According to ωB97M-V//ωB97X-D3(BJ), the reaction Co(CO)(NO)(PF3)⁺(g) → Co(NO)(PF3)⁺(g) + CO(g) (remark: not checked against measurements; spin-contaminated) has a dissociation energy at 0 K of 1.17 eV. According to ωB97M-V//ωB97X-D3(BJ), the ZrH2 + O⁺ dissociation channel of the isolated, rearranged Zr(O)H2⁺ ion (remark: not checked against measurements) has a dissociation energy at 0 K of 14.29 eV. At the ωB97M-V//ωB97X-D3(BJ) level, the gas-phase dissociation Ta(NH2)3⁻ → Ta(NH2)2 + NH2⁻ (remark: not checked against measurements; more diffuse functions might bind the anion more; the ion is at best metastable) shows a dissociation energy at 0 K of 3.48 eV. According to ωB97M-V//ωB97X-D3(BJ), the gas-phase dissociation AlH(OSiH3)⁺ → Al(OSiH3) + H⁺ (remark: not checked against measurements) has a dissociation energy at 0 K of 7.86 eV.